Calculations on delafossite CuFeO2 (R-3m) with r2SCAN+U shifted to the HSE06 gap yield a n(0) of 2.58, a high-frequency dielectric constant of 6.67, an index of refraction at 589 nm of 3.52, a birefringence in the long-wavelength limit of 0.110, an optical birefringence at 589 nm of 0.871 and a threshold energy for direct absorption of 1 per micrometer of 1.89 eV.